{"compound": "orthorhombic AlMo3Nb3Pt", "space_group": "Pmm2, No. 25", "system": "-3% uniaxial strain along [100]", "method": "PBEsol", "lattice constant a [angstrom]": 4.879, "b-axis length [angstrom]": 5.083, "unit-cell edge length c [angstrom]": 5.057, "crystal density [g/cm^3]": 10.44, "mean nearest-neighbour (NN) spacing [angstrom]": 2.553, "shortest center-to-vertex distance in the Mo coordination polyhedron [angstrom]": 2.418}
{"compound": "orthorhombic CSi7", "space_group": "Amm2, No. 38", "system": "at 1.5 GPa", "method": "PBEsol", "lattice constant a [angstrom]": 3.610, "b-axis length [angstrom]": 7.331, "unit-cell edge length c [angstrom]": 10.31, "crystal density [g/cm^3]": 2.539, "mean nearest-neighbour (NN) spacing [angstrom]": 2.129, "average C-site bond length (4 nearest neighbors) [angstrom]": 2.036}
{"compound": "orthorhombic MnNaO4Y", "space_group": "Pbcm, No. 57", "method": "PBE+U", "lattice constant a [angstrom]": 12.24, "b-axis length [angstrom]": 5.339, "unit-cell edge length c [angstrom]": 5.235}
{"compound": "GdAsO3", "space_group": "P21/c", "method": "PBE+U", "lattice constant a [angstrom]": 4.540, "b-axis length [angstrom]": 11.46, "unit-cell edge length c [angstrom]": 6.649, "conventional unit-cell parameter β [°]": 121.1}
{"compound": "monoclinic AlCu2O4Sc", "space_group": "C2/m, No. 12", "system": "-0.5% uniaxial strain along [010]", "method": "r²SCAN", "lattice constant a [angstrom]": 11.47, "b-axis length [angstrom]": 3.015, "unit-cell edge length c [angstrom]": 5.307, "crystal density [g/cm^3]": 4.814, "mean nearest-neighbour (NN) spacing [angstrom]": 1.882, "shortest center-to-vertex distance in the Cu coordination polyhedron [angstrom]": 1.845}
{"compound": "orthorhombic HfSi4Ti", "space_group": "Amm2, No. 38", "method": "PBE", "lattice constant a [angstrom]": 3.619, "b-axis length [angstrom]": 3.612, "unit-cell edge length c [angstrom]": 14.12, "crystal density [g/cm^3]": 6.095, "mean nearest-neighbour (NN) spacing [angstrom]": 2.538, "shortest center-to-vertex distance in the Si coordination polyhedron [angstrom]": 2.409}
{"compound": "monoclinic Pb5S4Se", "space_group": "C2/m, No. 12", "system": "-1.5% biaxial strain in the (001) plane", "method": "r²SCAN", "lattice constant a [angstrom]": 13.89, "b-axis length [angstrom]": 4.190, "unit-cell edge length c [angstrom]": 10.55, "crystal density [g/cm^3]": 7.732, "mean nearest-neighbour (NN) spacing [angstrom]": 2.967, "shortest center-to-vertex distance in the S coordination polyhedron [angstrom]": 2.954}
{"compound": "trigonal CrMoN2", "space_group": "P3m1, No. 156", "system": "-1% uniaxial strain along [1-100]", "method": "PBE", "lattice constant a [angstrom]": 5.579, "unit-cell edge length c [angstrom]": 5.410, "crystal density [g/cm^3]": 7.964, "mean nearest-neighbour (NN) spacing [angstrom]": 2.047, "shortest center-to-vertex distance in the Mo coordination polyhedron [angstrom]": 2.043, "distance from Mo to its farthest first-shell neighbor [angstrom]": 2.183}
{"compound": "monoclinic Ag7AuInSn", "space_group": "Pm, No. 6", "system": "+0.8% uniaxial strain along [001]", "method": "r²SCAN", "lattice constant a [angstrom]": 5.095, "b-axis length [angstrom]": 3.132, "unit-cell edge length c [angstrom]": 11.96, "crystal density [g/cm^3]": 10.39, "mean nearest-neighbour (NN) spacing [angstrom]": 2.888, "shortest center-to-vertex distance in the In coordination polyhedron [angstrom]": 2.981}
{"compound": "cubic CoCr4O8Zn", "space_group": "F-43m, No. 216", "method": "PBE+U", "lattice constant a [angstrom]": 8.476}
{"compound": "stannite Cu2GeSe4Zn", "space_group": "I-42m, No. 121", "system": "at 4 GPa", "method": "PBE", "lattice constant a [angstrom]": 5.549, "unit-cell edge length c [angstrom]": 11.10, "crystal density [g/cm^3]": 5.647, "mean nearest-neighbour (NN) spacing [angstrom]": 2.387, "shortest center-to-vertex distance in the Zn coordination polyhedron [angstrom]": 2.459, "distance from Zn to its farthest first-shell neighbor [angstrom]": 2.459, "measured": "Cu2GeSe4Zn (I-42m) at ambient pressure: a = 5.61 Å (reported as stannite, Cu/Zn disorder likely, X-ray diffraction); Cu2GeSe4Zn (stannite, I-42m) at ambient pressure: density = 5.48 g/cm³ (pycnometry)"}
{"compound": "CoPdNi2Ge4", "space_group": "Pm", "system": "-1.5% uniaxial strain along [100]", "method": "PBEsol", "lattice constant a [angstrom]": 5.388, "b-axis length [angstrom]": 3.415, "unit-cell edge length c [angstrom]": 5.921, "crystal density [g/cm^3]": 8.736, "mean nearest-neighbour (NN) spacing [angstrom]": 2.346, "shortest center-to-vertex distance in the Pd coordination polyhedron [angstrom]": 2.405}
{"compound": "orthorhombic O6Pb2TiZr", "space_group": "Pmm2, No. 25", "method": "PBE", "lattice constant a [angstrom]": 4.034, "b-axis length [angstrom]": 7.986, "unit-cell edge length c [angstrom]": 4.452, "crystal density [g/cm^3]": 7.519, "mean nearest-neighbour (NN) spacing [angstrom]": 2.044, "shortest Pb–X distance (X any atom) [angstrom]": 2.488}
{"compound": "orthorhombic HfO6V2", "space_group": "C222, No. 21", "system": "-3% biaxial strain in the (100) plane", "method": "PBE", "lattice constant a [angstrom]": 5.880, "b-axis length [angstrom]": 9.978, "unit-cell edge length c [angstrom]": 6.219, "crystal density [g/cm^3]": 3.426, "mean nearest-neighbour (NN) spacing [angstrom]": 1.793, "shortest center-to-vertex distance in the O coordination polyhedron [angstrom]": 1.773}
{"compound": "Lu5Co19B2C4", "space_group": "P6/mmm", "method": "PBE", "lattice constant a [angstrom]": 4.957, "unit-cell edge length c [angstrom]": 16.28}
{"compound": "monoclinic CrLi2O4V", "space_group": "C2/c, No. 15", "method": "PBE+U", "lattice constant a [angstrom]": 10.29, "b-axis length [angstrom]": 5.992, "unit-cell edge length c [angstrom]": 5.150, "conventional unit-cell parameter β [°]": 109.2}